Calculated properties

When CuCrSe₂(11-20) surface (R3m) (5.5-Å-thick slab) is calculated with r²SCAN, the work function is 5.18 eV.
We ran GGA-PBEsol on hexagonal VSi₂(0001) surface (8.5-Å-thick slab) and found that its work function is 4.07 eV. When VSi2 (P6222) is measured, the work function is 3.2 eV (298 K).
We ran rVV10 on a 2D sheet of WMoO₆ (Amm2) (1-layer-thick film) (remark: doubtful) and found that its work function is 8.68 eV.
We ran LDA on the (010) surface of TaVF (Cm) (4.6 Å film) and found that its work function is 3.92 eV.
We ran GGA-PBEsol on the (100) surface of CoP (Pnma) (5.0 Å film) and found that its work function is 5.24 eV.
We ran RPBE on L10 NiFe(101) surface (P4/mmm) (10.1-Å-thick slab) and found that its work function is 4.58 eV.
When CoAuSi₂(100) surface (Pmn2₁) (5.2-Å-thick slab) is calculated with GGA-PBEsol, the work function is 4.65 eV.
When fluorite-type CoSi₂(110) surface (3.8-Å-thick slab) is calculated with GGA-PBEsol, the work function is 4.90 eV. Measurements on CoSi2 (Fm-3m) find a work function of 4.55 eV (polycrystal).